Calculated properties

Q: What does r2SCAN molecular dynamics give for one impact of a neutral 5 eV H atom on clean Mo(110) surface (incidence: normal, aim offset: 0.1 Å from the highest Mo, impact parameters: 0.10 Å (Mo, top) and 1.47 Å (Mo, 2.1 Å below top), slab: 0 K) (remark: not checked against measurements; one trajectory, not a mean; leaves out the loss to the electrons, which may be larger)?
A: The θf (scattered H, from normal) is 13 ° and the scattering angle of reflected H relative to the incident direction is 167 °.